Calculated properties

compound & symmetry & functional & result \\
\hline
GaSiTe & R$\bar{3}$m & r2SCAN+rVV10 & in-plane electron effective mass m*$_{ab}$ 0.26 m0; m$_{e}$*[001] 0.29 m0 \\
LaYNi$_{2}$Si$_{2}$ & P$\bar{3}$m1 & DFT-r2SCAN & Drude plasma energy ħΩ_p 4.49 eV; root-mean-square Fermi velocity 4.34 ×10⁵ m/s; ρ·λ 12.1 ×10⁻¹⁶ Ω m²; plasma frequency along the direction where it is lowest 2.82 eV; largest principal value of ω$_{p}$ 5.13 eV; ρλ product along the best axis 10.1 ×10⁻¹⁶ Ω m² \\
La3IrIn & P21/m & DFT-r2SCAN & Drude plasma energy ħΩ_p 2.34 eV; root-mean-square Fermi velocity 2.85 ×10⁵ m/s; ρ·λ 27.6 ×10⁻¹⁶ Ω m²; plasma frequency along the direction where it is lowest 2.02 eV; largest principal value of ω$_{p}$ 2.84 eV; ρλ product along the best axis 19.5 ×10⁻¹⁶ Ω m² \\
Ta$_{6}$Mo$_{5}$Au & Immm & DFT-r2SCAN & occupation n_5d per Ta atom 3.9; centre of gravity of the occupied Ta 5d states with respect to the Fermi energy -2.39 eV; occupation n_4d per Mo atom 5.4; centre of gravity of the occupied Mo 4d states with respect to the Fermi energy -2.21 eV; occupation n_5d per Au atom 9.4; centre of gravity of the occupied Au 5d states with respect to the Fermi energy -6.03 eV \\
C9H10BF4NO2 & P-1 & r2SCAN+rVV10 & V$_{zz}$ at the B nucleus 0.37 ×10²¹ V/m²; η of the EFG at B 0.44; modulus of the boron nuclear quadrupole coupling e²Qq/h 0.363 MHz; maximum boron nuclear quadrupole resonance (NQR) frequency 0.188 MHz; V$_{zz}$ at the N nucleus 2.42 ×10²¹ V/m²; η of the EFG at N 0.46 \\
Rb$_{2}$HgPtBr$_{6}$ & Fm$\bar{3}$m & r2SCAN+rVV10 & Im ε$_{inter}$ at ħω = 3 eV 1.9; Im ε$_{inter}$ at ħω = 5 eV 1.3 \\
Bi$_{2}$Sn$_{3}$S$_{6}$ & C2/m & r2SCAN+rVV10 & ΔE(VB1–VB2) 0.26 eV \\
V$_{5}$Ni & Cmmm & DFT-r2SCAN & μ$_{0M}$ 0.028 T; electron spin polarisation at ε$_{F}$ 8 % \\
CaPdZn$_{2}$Ge & Imm2 & DFT-r2SCAN & calculated bandgap 0.00 eV \\
Nb6MoRu3 & P21/m & DFT-r2SCAN & 4d-projected local density of states at the Fermi level per eV per niobium atom 0.34; 4d-projected local density of states at the Fermi level per eV per molybdenum atom 0.31; 4d-projected local density of states at the Fermi level per eV per ruthenium atom 0.35 \\
BiNi$_{2}$O$_{4}$ & Fd$\bar{3}$m & r2SCAN+U & magnetic moment per atom 0.45 μ_B/atom \\
Ti$_{5}$FeRh$_{4}$ & P4/mmm & DFT-r2SCAN & reflectance dip wavelength 510 nm; reflectance at the dip 45 % \\
ScVO$_{4}$ & C2/m & DFT-r2SCAN & ΔE(VB1–VB2) 0.01 eV \\
CaBi(BF$_{4}$)F$_{6}$ & P2$_{1}$/c & DFT-r2SCAN & occupation n_6s per Bi atom 0.9; VBM-referenced center of mass of the occupied Bi 6s partial DOS -7.63 eV; occupation n_6p per Bi atom 0.8; VBM-referenced center of mass of the occupied Bi 6p partial DOS -3.16 eV; occupation n_2p per B atom 0.8; VBM-referenced center of mass of the occupied B 2p partial DOS -4.29 eV \\
SrAu$_{3}$Ge & P4/nmm & DFT-r2SCAN & Drude plasma energy ħΩ_p 5.11 eV; root-mean-square Fermi velocity 7.22 ×10⁵ m/s; ρ·λ 14.7 ×10⁻¹⁶ Ω m²; plasma frequency along the direction where it is lowest 4.77 eV; largest principal value of ω$_{p}$ 5.74 eV; ρλ product along the best axis 11.6 ×10⁻¹⁶ Ω m² \\
BaSrAgZn & Amm2 & DFT-r2SCAN & 400–700 nm absorption cross section per volume of a sphere in water in the small-particle limit 42 μm²/μm³; 700–1350 nm absorption cross section per volume of a sphere in water in the small-particle limit 6.2 μm²/μm³ \\
NaPb2Cl5 & Cmcm & r2SCAN+rVV10 & occupation n_6s per Pb atom 2.0; VBM-referenced center of mass of the occupied Pb 6s partial DOS -6.10 eV; occupation n_6p per Pb atom 1.2; occupation n_3p per Cl atom 5.5; VBM-referenced center of mass of the occupied Cl 3p partial DOS -2.01 eV \\
Ba$_{2}$Sr$_{2}$Fe$_{4}$O$_{11}$ & Cmmm & r2SCAN+U & occupation n_5p per Ba atom 5.9; centre of gravity of the occupied Ba 5p states with respect to the Fermi energy -10.95 eV; occupation n_3d per Fe atom 5.7; centre of gravity of the occupied Fe 3d states with respect to the Fermi energy -6.09 eV; occupation n_2p per O atom 5.2; centre of gravity of the occupied O 2p states with respect to the Fermi energy -2.67 eV \\
La$_{4}$CSe$_{2}$S & P2/m & r2SCAN+rVV10 & DOS at the Fermi level 0.34 per eV per atom \\
Pt$_{9}$In$_{2}$Sb & P4/mmm & DFT-r2SCAN & K$_{0}$ 218 GPa \\
Cr4Mn & C2/m & DFT-r2SCAN & maximum spin moment within an atomic sphere 3.47 μB \\
Sr$_{8}$Ag$_{2}$In & C2/m & DFT-r2SCAN & avg. Bader vol. (Sr) 31.3 Å3; avg. Bader vol. (Ag) 61.9 Å3; avg. Bader vol. (In) 81.2 Å3 \\
Hf2ON2 & P1 & DFT-r2SCAN & formation enthalpy -2.46 eV atom⁻¹ \\
Ca$_{2}$CuGe & P2$_{1}$/m & DFT-r2SCAN & stiffness matrix element C$_{44}$ 31.5 GPa; stiffness matrix element C$_{55}$ 22.8 GPa; stiffness matrix element C$_{66}$ 29.1 GPa; stiffness matrix element C$_{15}$ 5.4 GPa; stiffness matrix element C$_{25}$ -0.6 GPa; stiffness matrix element C$_{35}$ -4.3 GPa \\